Calculated properties

clean (110) face of AlAs, reaction PH3(g) → PH2* + H* (dissociative adsorption; PH2 goes to the Al atom and H to the As atom) at two bonded surface atoms (bare Al and bare As), periodic surface cell, 1.36 nm² / r2SCAN+rVV10 (remark: this method missed its lab check on barriers) / activation barrier (from the adsorbed state) 1.38 eV / transition-state energy (relative to the separated reactants) 0.37 eV / reverse barrier 1.03 eV
amorphous SiO2 (OH/Si = 1/6, modeled as Si36O75H6), one Kr atom, transition structure at the bottleneck site of one cell, centred 0.55 Å from the nearest atom of the original gas-free glass, encircled by 10 Si and 10 O ring atoms, nearest contact krypton to hydrogen at 2.52 Å / r2SCAN+rVV10 (remark: the glass is a bond-switching model) / Bader charge of Kr 0.02 e / largest displacement of an atom of the glass 2.07 Å / strain energy of the glass 1.61 eV
the gas-phase reaction TaF4(hmds) → TaF4 + hmds, hmds: bis(trimethylsilyl)amido / PBE0-D3(BJ) / Ta-N distance to the leaving ligand in the reactant 1.916 Å / total Wiberg-Mayer bond order to the leaving ligand 1.18 / relaxed force constant of the bond that breaks 412 N/m / Bader charge on the leaving ligand in the reactant -0.36 e / electronic dissociation energy to unrelaxed fragments 525 kJ/mol
bare Ir(111) slab, surface Ir atom (bonded to H and 9 Ir; level with the adsorbate-free surface's top heavy atom; one of 4 alike) beside reacted GeH4 (split into GeH (on Ir) and 3 × H (on Ir)), surface concentration Γ = 0.98 nm⁻² / r2SCAN ΔSCF on r2SCAN+rVV10 geometries (remark: its lab check passed, but had no case like this; other products may be lower) / core-level Ir 4f7/2 binding energy (from the Fermi level, calibrated to one measured line) 60.35 eV / core-level Ir 4f7/2 binding-energy shift (relative to the substrate's own line) -0.46 eV / initial-state part of the Ir 4f7/2 shift (relative to the substrate's own line) -0.45 eV / final-state (screening) part of the Ir 4f7/2 shift (relative to the substrate's own line) -0.01 eV
[Ge(H2O)3]²⁺ complex in water, trigonal-pyramidal shape, multiplicity 1 / B3LYP-D4/C-PCM with 12 explicit outer waters / mean bond length from Ge to water 1.977 Å / number of hydrogen bonds donated to the outer waters 6 / number of hydrogen bonds accepted from the outer waters 0.00
a-InGaZnO (In:Ga:Zn = 3:1:1), In atom (bonded to 4 O; 3.79 Å from the defect) at interstitial H (charge -1; as a hydroxyl; nearest metals In at 2.6 Å, In at 2.6 Å, In at 3.2 Å, Ga at 3.3 Å and Zn at 3.7 Å) / DFT (r2SCAN) (remark: such values missed their lab check, which had only other elements; a learned potential made the glass; metals trap two of the electrons, and in HSE06 such forms are almost never as stable as charge +1) / quadrupole coupling C_Q of ¹¹⁵In 200 MHz / field-gradient asymmetry η 0.40
WH2(cyclo[CCHCHCHCH])Cp adsorbed on W(110) / r2SCAN+rVV10//rev-vdW-DF2 (remark: the same calculation in rev-vdW-DF2 missed its lab check) / formation energy (against W(s), CH4(g) and H2(g)) 8.07 eV
decomposition of adsorbed SiI3OC(CH3)(CHC(CH3)(O)) to adsorbed SiI2OC(CH3)(CHC(CH3)(O)) and adsorbed I on the Ru/Si-terminated (110) face of RuSi in the CsCl structure / harmonic transition-state theory on rev-vdW-DF2 (remark: this method missed its lab check on barriers; it probably has a faster way to split) / log10 of the backward rate constant in s⁻¹ (300 °C, per site at unit coverages) -5.5 / log10 of the reaction probability per collision from the gas (300 °C) 0.0
gas-phase reaction Al(C2H5)2(EtCp) → Al(EtCp) + CH3CH2CH2CH3 / PBE0-D3(BJ) (remark: not checked against measurements) / reaction enthalpy at 298 K 22.5 kJ/mol / reaction entropy at 298 K and 1 bar 154 J/(mol K)
ruthenium (0001) surface with adsorbed BH, cell cross-section 1.02 nm^2 / r2SCAN+rVV10//rev-vdW-DF2 (remark: lies above a mixture of thinner and denser layers in rev-vdW-DF2) / mean formation energy per adsorbate (3.9 per nm², against BH3(g) and H2(g)) -2.09 eV / mean formation energy per adsorbate (9.8 per nm², against BH3(g) and H2(g)) -2.04 eV
Σ87 (11 -7 2)[11-2] symmetric tilt grain boundary in bcc Mo / DFT (r2SCAN) / shortest Mo-Mo distance 2.39 Å
reaction 1/2 [RhCl(CO)2]2(g) + 1/4 [AlH(CH3)2]2(g) → Rh(s) + 1/2 Al(CH3)Cl2(g) + 2 CO(g) + 1/2 CH4(g) / ωB97M(2) with measured sublimation enthalpies (remark: the same calculation in ωB97M-V missed its lab check) / reaction enthalpy at 298 K -0.17 eV
clean Si(111)-2×2 with adatoms, band of the umbrella of SiH3 bonded to Si (one mode per cell) at the reacting site after the step Si2H6(g) → Si2H5* + H* (at an adatom and the nearest rest atom (bare Si and bare Si)), supercell cross-section 1.5 nm² / DFT-PBEsol (remark: not checked against measurements; the product may have lower forms; rough, from few k-points) / infrared intensity (per cell, summed over both in-plane directions) 290 km/mol
amorphous HfO2 film surface with an areal OH density of 6.7/nm², butanethiol adsorbed, 1.19 nm² supercell, gas pressure 10 Pa / transition-state theory on r2SCAN+rVV10 (remark: not checked against measurements; one patch of a glass that a learned potential made) / log10 of the equilibrium fractional coverage by the intact molecule, ignoring reactions (250 °C) -3.9
the gas-phase reaction SiHMe3 → SiMe2 + CH4 / transition-state theory on r2SCAN-D4//PBE0-D3(BJ) (remark: not checked against measurements) / log10 of the high-pressure rate constant in s⁻¹ (200 °C) -19.4 / log10 of the high-pressure rate constant in s⁻¹ (300 °C) -13.6 / log10 of the high-pressure rate constant in s⁻¹ (400 °C) -9.5
anatase TiO2(101) covered with 10.3 F per nm², reaction TiCl4* → Ti vacancy + TiCl4(g) at a top Ti atom (originally bonded to 4 O and 2 F), 1.16 nm^2 surface supercell / RPBE//r2SCAN+rVV10 (remark: not checked against measurements; a state may be metastable) / desorption energy of the etch product -0.02 eV